First-principles data

formula  symmetry  case  functional  remark  result
N_O in a-InGaZnO4  -  oxygen position formerly bound to two gallium atoms at 1.88 and 1.96 Å, zinc at 2.08 Å and indium at 2.28 Å  HSE06  a learned potential made the glass; not checked against measurements, and a related check on crystals missed; a single hole may be bound too weakly; one site in one model  (+1/0) defect level below the bottom of the conduction band 0.36 eV; (0/-1) defect level below the bottom of the conduction band 1.13 eV; (+1/0) defect level above the top of the valence band 2.29 eV; (0/-1) defect level above the top of the valence band 1.52 eV
a-SiOCN containing 11 at.% H (Si40O40N18C10H14 cell)  -  reaction Si-C + H2O → Si-OH + H-C of one molecule with one Si-C bond, Si–C scission at a site chosen as representative, 1.86 Å bond, target Si bound to 2 O, 1 N and 1 C, leaving-group C to 2 H and 2 Si at 109°, 110° and 112° to the cleaved bond  transition-state theory on r2SCAN+rVV10  not checked against measurements; the glass is a bond-switching model; no tunnelling or back reaction  common logarithm of the preexponential factor A in s⁻¹ (T = 900 °C, zero-point contribution included) 12.3
gas-phase dissociative ionization e⁻ + Zr(CH2tBu)Cl3 → Zr(CH2tBu)Cl2 + Cl⁺ + 2 e⁻  -  -  PBE0-D3(BJ)//ωB97X-D3(BJ)  not checked against measurements  minimum energy thermochemically required for the reaction at 0 K 18.05 eV
4H-CSi  P6_3mc  N incorporated on the C sublattice adjacent to O in an interstitial position, 4H polytype, charge 0, spin 1/2, on the quasi-cubic site of C, about Cs symmetry, nucleus: C with 4 Si at 1.88 to 1.90 Å, 3.57 Å from the atom with the most spin  HSE06  this charge is never the stable one  isotropic ¹³C hyperfine coupling constant 20.6 MHz; dipolar part of the ¹³C hyperfine interaction, (A∥ − A_iso)/2 0.16 MHz; integrated spin magnetization in the atom's Voronoi volume 0.004 electrons; atomic s spin population ρ_s (PAW sphere) 0.003 electrons
P substituting for Al at the Σ5 (310)[001] symmetric tilt grain boundary in IrAl with the CsCl structure  -  substitutional at the most compressed Al site, one solute per 0.85 nm²  r2SCAN  not checked against measurements  segregation energy relative to a substitutional site in bulk IrAl (negative = favorable segregation) -1.45 eV
the gas-phase dissociation SiMe2(OSiMe3) → SiMe(OSiMe3) + CH3  -  -  B2GP-PLYP-D3(BJ)//ωB97X-D3(BJ)  not checked against measurements  D_0 2.30 eV
Nb in place of Ta at the 180° domain wall on (11-20) in R3c LiTaO3  -  the Y wall, charge 0, defect at (0, 0, 0) of the non-polar parent's rhombohedral cell, one defect per 81 Å² of wall  r2SCAN on r2SCAN+rVV10 geometries  not checked against measurements  domain-wall step barrier through the defect, easier direction 0.129 eV; energy barrier for the DW to step through the point defect, hard direction of motion 0.130 eV; highest overall energy barrier for domain-wall motion past the defect in the easier direction 0.160 eV; overall energy barrier for the domain wall to pass the defect, harder direction 0.160 eV; domain-wall motion barrier without the defect, for the same wall area 0.116 eV
loss of one H atom from adsorbed CH3C(O)CHCHCHCH to the Ru(0001) surface, leaving CH3C(O)CHCHCHC* and H*  -  -  r2SCAN+rVV10//rev-vdW-DF2  the same calculation in rev-vdW-DF2 missed its lab check  reaction barrier measured from the adsorbed reactant 0.23 eV